Calculated properties

Crystal & Case & Method & Remark & Result \\
\hline
amorphous In-Zn oxide (In:Zn = 5:1) & O atom (bonded to 2 In and 1 Zn at 1.93 to 2.13 Å), defect-free, quenched sample 5 & LAK on r2SCAN geometries & such values missed their lab check; a learned potential made the glass & quadrupole coupling C_Q of ¹⁷O 4.71 MHz \\
amorphous 10:1:1 indium-gallium-zinc oxide & O atom (bonded to 3 In; 3.90 Å from the defect) at interstitial H (charge -1; as a hydroxyl; nearest metals In at 2.5 Å, In at 2.6 Å, In at 2.7 Å, In at 2.7 Å and In at 3.0 Å) & r2SCAN & such values missed their lab check; a learned potential made the glass; it may ionize in a larger cell; metals trap two of the electrons, and in HSE06 such forms are almost never as stable as charge +1; includes a lasting rearrangement of the glass & quadrupole coupling C_Q of ¹⁷O 5.17 MHz; field-gradient asymmetry η 0.66 \\
a-InZnO (In:Zn = 1:2) & O atom (bonded to 2 In and 2 Zn at 1.98 to 2.23 Å), defect-free, quenched sample 6 & LAK on r2SCAN geometries & such values missed their lab check; a learned potential made the glass & quadrupole coupling C_Q of ¹⁷O 4.17 MHz \\
amorphous In-Ga-Zn oxide (In:Ga:Zn = 2:3:1) & O atom (bonded to 1 In, 1 Ga and 1 Zn; 3.63 Å from the defect) at an O vacancy (charge +2; the missing O was bonded to 1 In and 2 Ga; nearest metals Ga at 1.9 Å, In at 2.0 Å, Ga at 2.2 Å, In at 2.9 Å and Ga at 3.6 Å) & LAK on r2SCAN geometries & such values missed their lab check; a learned potential made the glass; includes a lasting rearrangement of the glass & quadrupole coupling C_Q of ¹⁷O 4.57 MHz \\
a-InZnO (In:Zn = 1:5) & O atom (bonded to 1 In and 3 Zn; 3.95 Å from the defect) at an O vacancy holding two H (charge +2; as one H on metal and a hydroxyl; the missing O was bonded to 4 Zn; nearest metals Zn at 1.9 Å, Zn at 2.0 Å, Zn at 2.2 Å, Zn at 2.4 Å and Zn at 2.7 Å) & r2SCAN & such values missed their lab check; a learned potential made the glass & quadrupole coupling C_Q of ¹⁷O 2.36 MHz; field-gradient asymmetry η 0.22 \\
a-GaZnO (Ga:Zn = 1:5) & O atom (bonded to 4 Zn; 3.69 Å from the defect) at interstitial H (charge +1; as a hydroxyl; nearest metals Ga at 2.5 Å, Zn at 2.6 Å, Zn at 2.9 Å, Zn at 2.9 Å and Zn at 3.0 Å) & LAK on r2SCAN geometries & such values missed their lab check; a learned potential made the glass; the sign means little, as η is near 1 & quadrupole coupling C_Q of ¹⁷O 2.02 MHz \\
a-GaZnO (Ga:Zn = 2:1) & O atom (bonded to 2 Ga and 1 Zn; 3.48 Å from the defect) at an O vacancy (charge 0; the missing O was bonded to 3 Ga; nearest metals Ga at 1.5 Å, Ga at 1.9 Å, Ga at 2.2 Å, Ga at 3.1 Å and Zn at 3.4 Å) & LAK on r2SCAN geometries & such values missed their lab check; a learned potential made the glass; includes a lasting rearrangement of the glass; the sign means little, as η is near 1 & quadrupole coupling C_Q of ¹⁷O 3.81 MHz \\
a-InGaO (In:Ga = 1:5) & O atom (bonded to 3 Ga at 1.87 to 1.91 Å), defect-free, quenched sample 3 & LAK on r2SCAN geometries & such values missed their lab check; a learned potential made the glass & quadrupole coupling C_Q of ¹⁷O 5.69 MHz \\
a-InGaO (In:Ga = 1:2) & O atom (bonded to 3 Ga; 3.33 Å from the defect) at an O vacancy (charge 0; the missing O was bonded to 3 Ga; nearest metals Ga at 1.6 Å, Ga at 2.0 Å, Ga at 2.1 Å, In at 3.3 Å and Ga at 3.4 Å) & LAK on r2SCAN geometries & such values missed their lab check; a learned potential made the glass; includes a lasting rearrangement of the glass & quadrupole coupling C_Q of ¹⁷O 5.90 MHz \\
amorphous 3:2:1 indium-gallium-zinc oxide & O atom (bonded to 2 In, 1 Ga and 1 Zn; to 1 In, 1 Ga and 1 Zn without the defect; 3.93 Å from the defect) at an O vacancy with one H 2.3 Å away (charge -1; as H on metal; the missing O was bonded to 2 In and 2 Ga; the metals nearest to the vacant site are In at 1.8 Å, Ga at 2.2 Å, In at 2.4 Å, Ga at 2.4 Å and In at 2.8 Å) & LAK on r2SCAN geometries & such values missed their lab check; a learned potential made the glass; metals trap two of the electrons, and in HSE06 such forms are almost never as stable as charge +1 & quadrupole coupling C_Q of ¹⁷O -2.33 MHz \\
a-InZnO (In:Zn = 1:3) & O atom (bonded to 3 Zn; to 4 Zn without the defect; 2.60 Å from the defect) at interstitial H (charge +1; as a hydroxyl; nearest metals Zn at 2.3 Å, Zn at 2.4 Å, Zn at 2.5 Å, Zn at 2.8 Å and In at 3.3 Å) & r2SCAN & such values missed their lab check; a learned potential made the glass; includes a lasting rearrangement of the glass & quadrupole coupling C_Q of ¹⁷O 5.07 MHz; field-gradient asymmetry η 0.27 \\
amorphous 1:2:1 indium-gallium-zinc oxide & O atom (bonded to 1 In, 2 Ga and 1 Zn at 1.86 to 2.35 Å), defect-free, quenched sample 8 & LAK on r2SCAN geometries & such values missed their lab check; a learned potential made the glass & quadrupole coupling C_Q of ¹⁷O 1.91 MHz \\
a-In₂O₃ & O atom (bonded to 3 In; 2.88 Å from the defect) at an O vacancy (charge +2; the missing O was bonded to 4 In; nearest metals In at 2.2 Å, In at 2.6 Å, In at 2.7 Å, In at 2.8 Å and In at 3.6 Å) & LAK on r2SCAN geometries & such values missed their lab check; a learned potential made the glass; includes a lasting rearrangement of the glass & quadrupole coupling C_Q of ¹⁷O 5.07 MHz \\
a-GaZnO (Ga:Zn = 1:1) & O atom (bonded to 3 Ga; 2.60 Å from the defect) at an O vacancy (charge +2; the missing O was bonded to 2 Ga and 1 Zn; nearest metals Ga at 3.0 Å, Zn at 3.0 Å, Ga at 3.0 Å, Ga at 3.0 Å and Ga at 3.7 Å) & LAK on r2SCAN geometries & such values missed their lab check; a learned potential made the glass; includes a lasting rearrangement of the glass & quadrupole coupling C_Q of ¹⁷O 3.76 MHz \\
a-InGaO (In:Ga = 2:1) & O atom (bonded to 3 In and 1 Ga; 3.24 Å from the defect) at an O vacancy (charge +2; the missing O was bonded to 2 In and 1 Ga; nearest metals Ga at 2.0 Å, In at 2.3 Å, In at 2.5 Å, Ga at 2.7 Å and In at 3.0 Å) & HSE06 on r2SCAN geometries & such values missed their lab check; a learned potential made the glass & quadrupole coupling C_Q of ¹⁷O 1.74 MHz \\
amorphous In-Ga-Zn oxide (In:Ga:Zn = 3:1:1) & O atom (bonded to 4 In; 3.14 Å from the defect) at interstitial H (charge -1; as a hydroxyl; nearest metals In at 2.6 Å, Zn at 2.8 Å, In at 2.8 Å, In at 2.9 Å and In at 3.0 Å) & HSE06 on r2SCAN geometries & such values missed their lab check; a learned potential made the glass; it may ionize in a larger cell; metals trap two of the electrons, and in HSE06 such forms are almost never as stable as charge +1; includes a lasting rearrangement of the glass & quadrupole coupling C_Q of ¹⁷O 2.44 MHz \\
amorphous 1:1:2 indium-gallium-zinc oxide & O atom (bonded to 1 In, 1 Ga and 2 Zn; 2.44 Å from the defect) at interstitial H (charge -1; as H on metal; nearest metals Ga at 1.7 Å, Zn at 2.2 Å, In at 2.2 Å, Zn at 2.8 Å and In at 3.1 Å) & HSE06 on r2SCAN geometries & such values missed their lab check; a learned potential made the glass; usually not the lowest form at this charge & quadrupole coupling C_Q of ¹⁷O -1.86 MHz \\
a-GaZnO (Ga:Zn = 1:2) & O atom (bonded to 3 Zn; 3.15 Å from the defect) at interstitial H (charge -1; as H on metal; nearest metals Zn at 1.7 Å, Zn at 1.7 Å, Zn at 2.6 Å, Ga at 2.7 Å and Zn at 2.7 Å) & HSE06 on r2SCAN geometries & such values missed their lab check; a learned potential made the glass; usually not the lowest form at this charge & quadrupole coupling C_Q of ¹⁷O 5.05 MHz \\
amorphous 1:4:1 indium-gallium-zinc oxide & O atom (bonded to 1 In, 1 Ga and 1 Zn at 1.79 to 2.09 Å), defect-free, quenched sample 7 & r2SCAN with semicore states & such values missed their lab check; a learned potential made the glass & quadrupole coupling C_Q of ¹⁷O -4.94 MHz \\
a-InGaZnO₄ & O atom (bonded to 1 Ga and 3 Zn; 2.78 Å from the defect) at an O vacancy with one H 3.4 Å away (charge -1; as H on metal; the missing O was bonded to 3 In and 1 Ga; the metals nearest to the vacant site are Ga at 1.5 Å, Zn at 1.9 Å, Ga at 2.2 Å, Zn at 3.2 Å and Ga at 3.3 Å) & r2SCAN & such values missed their lab check; a learned potential made the glass; metals trap two of the electrons, and in HSE06 such forms are almost never as stable as charge +1 & quadrupole coupling C_Q of ¹⁷O -3.33 MHz; field-gradient asymmetry η 0.70 \\
amorphous 2:1:3 indium-gallium-zinc oxide & O atom (bonded to 2 In, 1 Ga and 1 Zn; 2.88 Å from the defect) at an O vacancy holding one H (charge -1; as H on metal; the missing O was bonded to 2 In and 2 Zn; nearest metals Zn at 1.8 Å, Zn at 1.9 Å, In at 2.4 Å, In at 3.1 Å and Zn at 3.5 Å) & r2SCAN & such values missed their lab check; a learned potential made the glass; the structure isn't a minimum in HSE06; it may ionize in a larger cell; metals trap two of the electrons, and in HSE06 such forms are almost never as stable as charge +1 & quadrupole coupling C_Q of ¹⁷O 2.21 MHz; field-gradient asymmetry η 0.39 \\
a-GaZnO (Ga:Zn = 5:1) & O atom (bonded to 3 Ga; 3.26 Å from the defect) at interstitial H (charge -1; as a hydroxyl; nearest metals Ga at 2.3 Å, Ga at 2.3 Å, Zn at 3.0 Å, Ga at 3.0 Å and Ga at 3.1 Å) & HSE06 on r2SCAN geometries & such values missed their lab check; a learned potential made the glass; the structure isn't a minimum in HSE06; metals trap two of the electrons & quadrupole coupling C_Q of ¹⁷O 5.96 MHz \\
a-InGaO (In:Ga = 3:1) & O atom (bonded to 3 Ga; to 4 Ga without the defect; 3.72 Å from the defect) at interstitial H (charge -1; as a hydroxyl; nearest metals Ga at 2.4 Å, In at 2.6 Å, In at 2.7 Å, In at 2.8 Å and In at 2.9 Å) & r2SCAN & such values missed their lab check; a learned potential made the glass; metals trap two of the electrons, and in HSE06 such forms are almost never as stable as charge +1; includes a lasting rearrangement of the glass & quadrupole coupling C_Q of ¹⁷O 3.19 MHz; field-gradient asymmetry η 0.31 \\
amorphous 1:3:6 indium-gallium-zinc oxide & O atom (bonded to 1 Ga and 3 Zn; 3.70 Å from the defect) at an O vacancy (charge 0; the missing O was bonded to 1 Ga and 3 Zn; nearest metals Zn at 1.5 Å, Ga at 2.2 Å, Zn at 2.4 Å, Zn at 2.6 Å and Ga at 3.1 Å) & r2SCAN & such values missed their lab check; a learned potential made the glass; it may ionize in a larger cell & quadrupole coupling C_Q of ¹⁷O 3.00 MHz; field-gradient asymmetry η 0.67 \\